Q: What does hybrid DFT (HSE06) give for the (010) surface of Ag1 Br1 H3 N1 (P21/m) (8.9 Å film)?
A: The distance between the top and bottom atomic planes of the slab is 7.917 Å and the minimum interatomic distance is 1.013 Å.

Task: estimate the hybrid DFT (HSE06) result for the (010) surface of As1 Cd1 Cs2 H1 (P21/m) (4.5 Å film).
Answer: distance between the top and bottom atomic planes of the slab 6.323 Å and minimum interatomic distance 1.738 Å

Task: estimate the hybrid DFT (HSE06) result for the (110) surface of Cr1 H6 K3 (Fm-3m) (5.9 Å film).
Answer: distance between the top and bottom atomic planes of the slab 4.632 Å and minimum interatomic distance 1.718 Å

Q: What does DFT (r2SCAN) give for the (110) surface of Ag1 Cu1 Hf1 In1 (F-43m) (13.8 Å film) (remark: doubtful: the cells may differ in a second way, such as a distortion that only some of them made, so their differences needn't come from the stated change)?
A: The distance between the top and bottom atomic planes of the slab is 13.08 Å and the minimum interatomic distance is 2.650 Å.

Task: estimate the hybrid DFT (HSE06) result for the (100) surface of As1 Ca2 H1 (P4/nmm) (6.5 Å film).
Answer: distance between the top and bottom atomic planes of the slab 5.349 Å and minimum interatomic distance 2.201 Å

Task: estimate the DFT (r2SCAN) result for the (11-20) surface of dhcp FeH (P63/mmc) (6.5 Å film).
Answer: distance between the top and bottom atomic planes of the slab 5.238 Å and minimum interatomic distance 1.784 Å

Q: What does DFT (r2SCAN) give for the (0001) surface of As8 Pd3 Rh1 (R-3) (6.9 Å film) (remark: doubtful: the cells may differ in a second way, such as a distortion that only some of them made, so their differences needn't come from the stated change)?
A: The distance between the top and bottom atomic planes of the slab is 6.227 Å and the minimum interatomic distance is 2.433 Å.

Q: What does hybrid DFT (HSE06) give for the (100) surface of F1 H4 K5 (Immm) (5.9 Å film)?
A: The distance between the top and bottom atomic planes of the slab is 3.837 Å and the minimum interatomic distance is 2.576 Å.

Task: estimate the DFT (PBEsol) result for the (101) surface of CeRuSiH (P4/nmm) (10.7 Å film).
Answer: distance between the top and bottom atomic planes of the slab 9.314 Å and minimum interatomic distance 2.181 Å

Q: What does DFT (PBEsol) give for the (10-10) surface of Cu1 Fe2 Rh3 (P-3m1) (10.8 Å film) (remark: doubtful: the cell's symmetry or starting geometry may have kept it from a lower structure)?
A: The distance between the top and bottom atomic planes of the slab is 9.519 Å.

Q: What does DFT (r2SCAN) give for the (010) surface of Cl1 H2 O2 Yb1 (P21/m) (5.3 Å film)?
A: The distance between the top and bottom atomic planes of the slab is 6.147 Å and the minimum interatomic distance is 0.960 Å.

Task: estimate the hybrid DFT (HSE06) result for the (11-20) surface of Ga1 H1 Rb1 Sb1 (P3m1) (6.5 Å film).
Answer: distance between the top and bottom atomic planes of the slab 6.176 Å and minimum interatomic distance 1.606 Å

Task: estimate the hybrid DFT (HSE06) result for the (010) surface of SrHOBr (C2/m) (4.2 Å film).
Answer: distance between the top and bottom atomic planes of the slab 4.518 Å and minimum interatomic distance 0.955 Å

Q: What does hybrid DFT (HSE06) give for the (100) surface of Ba1 F4 H2 O2 Te1 (Pmn21) (8.2 Å film)?
A: The distance between the top and bottom atomic planes of the slab is 7.725 Å and the minimum interatomic distance is 0.962 Å.

Task: estimate the hybrid DFT (HSE06) result for the (001) surface of Ca2NH (Fd-3m) (12.5 Å film).
Answer: distance between the top and bottom atomic planes of the slab 10.18 Å and minimum interatomic distance 2.317 Å

Task: estimate the DFT (r2SCAN) result for the (100) surface of Hf4 Rh3 Zn1 (I4/mmm) (11.6 Å film) (remark: doubtful: the cells may differ in a second way, such as a distortion that only some of them made, so their differences needn't come from the stated change).
Answer: distance between the top and bottom atomic planes of the slab 10.16 Å